Simulation summary

Ba₁₇CdCr₁₂S₃₆ [P1] was studied in DFT (r2SCAN), where its formation energy from the elements equals -1.7 eV atom⁻¹.
Hf₄CN₂ [C2/c] was studied in DFT (r2SCAN), where its formation energy from the elements equals -1.5 eV atom⁻¹.
Cu₁₆Fe₈IrSi₇Se₃₂ [C2] was studied in DFT (r2SCAN), where its formation energy from the elements equals -0.3 eV atom⁻¹.
Within DFT (r2SCAN), monoclinic Ba₂TiO₄ is found to have a formation energy from the elements of -3.3 eV atom⁻¹. As measured, it has a formation enthalpy of -2243 kJ/mol (298 K).